Formula & System & Functional & Remark & Thermodynamic threshold (T = 0 K) [eV] \\
\hline
electron-attachment-induced cleavage of vapor-phase SiFBr2I into neutral SiFBrI and the atomic bromine anion & - & CCSD(T)//ωB97X-D3(BJ) & not checked against measurements & 0.59 \\
the gas-phase dissociative ionization e⁻ + GaF3(C2H4) → GaF2(C2H4)⁺ + F + 2 e⁻ & - & r2SCAN-D4//ωB97X-D3(BJ) & not checked against measurements & 12.93 \\
Cl⁻ formation via the gas-phase ion-pair process CrCl + e → Cl⁻ + Cr⁺ + e & - & B2GP-PLYP-D3(BJ)//ωB97X-D3(BJ) & not checked against measurements & 7.10 \\
gas-phase dissociative electron attachment e⁻ + tBuCl → CH3CCl(CH2)CH3⁻ (as loosely held pieces) + H & parent molecule: tert-butyl chloride & CCSD(T)//ωB97X-D3(BJ) & not checked against measurements & 1.22 \\